[HSE06-D3(BJ)//r2SCAN+rVV10] OH-terminated amorphous SiO₂ (4.1 OH nm⁻²), reaction O-[C4H12NSi]* + Ru(dmpd)2 → O-Ru(dmpd)* + [C4H12NSi]dmpd (Ru(dmpd)2 = bis(2,4-dimethylpentadienyl)ruthenium) at a full inhibitor layer of bis(dimethylamino)dimethylsilane (bound by SiMe2(NMe2)2 + H* → SiC4H12N* + C2H7N; 2.1 per nm²), 1.45 nm² surface unit cell (remark: not checked against measurements; one patch of a glass that a learned potential made; the slab has a lower form): reaction energy (from the separated reactants to the adsorbed products) = 2.10 eV, reaction energy (from the separated reactants to the separated products) = 2.49 eV
[RPBE//r2SCAN+rVV10] uncovered monoclinic HfO₂ (001), etch step *OH + *OH → *O + H2O(g) (H2O forming from OH and a neighbouring OH; once the site has reacted with 2 HBr), surface unit cell of 1.06 nm² (remark: not checked against measurements; the initial surface may have a lower form; the product is barely a minimum; the surface is metastable, as it has a lower form): reaction energy (to the adsorbed products, before desorption) = 1.20 eV
[optB88-vdW//rev-vdW-DF2] AlH₃I* + TiI₃* ⟶ TiHI₃* + AlH₂I* step at the Al-terminated γ-TiAl (110) slab (remark: this method puts whole depositions too far uphill; a bond is so stretched that an adsorbate may be little more than its pieces): reaction energy (each species adsorbed separately) = -0.21 eV
[rev-vdW-DF2//r2SCAN+rVV10] bare TiN(100), reaction Ru(dmbd)(CO)3 → Ru(dmbd)(CO)2* + CO* (Ru(dmbd)(CO)3 = tricarbonyl(2,3-dimethylbutadiene)ruthenium), 1.16 nm² cell (remark: not checked against measurements): reaction energy (from the separated reactants to the adsorbed products, with the surface annealed) = -0.96 eV